formula  symmetry  case  functional  remark  result
ordered Zr0.5Ti0.5Te2  P2/m  bismuth-on-zirconium substitution, 1 in 4  r2SCAN+rVV10  -  lattice constant a 6.604 Å; lattice constant b 3.946 Å; lattice constant c 6.868 Å; mean distance from the doped site to its 6 nearest neighbours 3.059 Å; change in volume per atom 2.571 %
Ba2CaMg3  P4/mmm  strontium-on-calcium substitution, 1 in 4  PBEsol  -  density of states within about 0.4 eV of the Fermi level 0.932 states/eV per atom
FrNaH2  P4/nmm  neutral hydrogen vacancy (4-fold site), 32-atom cell, from the pure elements  r2SCAN  -  defect formation energy 1.05 eV
ordered Ba4AuPTe0.5Se0.5S  Pm  -  PET-OMAD-S (machine-learned potential)  -  bulk modulus 34 GPa
ZnS  P3m1  germanium-on-zinc substitution (site 1 of 8), 1 in 24  PBEsol  -  substitution energy 2.25 eV
Ca2Mg3Au2Ga(010)  Cm  8.7 Å film  HSE06  doubtful: it includes the strain energy of another functional's geometry  surface energy 0.89 J/m2
Ca2Pt4CuGe3  P-4m2  neutral calcium vacancy, 30-atom cell, from the pure elements  MACE-MPA-0 (machine-learned potential)  -  defect formation energy 3.19 eV
BaSrPbS4  P2_1/m  -  LDA  -  mean electron mass 0.39 m_e
TiTaW2  P4mm  neutral titanium vacancy, 32-atom cell, from the pure elements  HSE06  doubtful: it includes the strain energy of another functional's geometry  defect formation energy 3.74 eV
RhCoAl2  Fm-3m  -  PBEsol  -  density of states within about 0.4 eV of the Fermi level 0.407 states/eV per atom
V4FeGe3  I4/mcm  -  MACE-MPA-0 (machine-learned potential)  -  elastic constant C44 65.93 GPa; Poisson's ratio (Hill average) 0.302; longitudinal speed of sound in a polycrystal 6.299 km/s; transverse speed of sound in a polycrystal 3.352 km/s; elastic Debye temperature 469.9 K
Na2PdZnO4  P2/m  -  HSEsol  -  volume 10.6 Å³/atom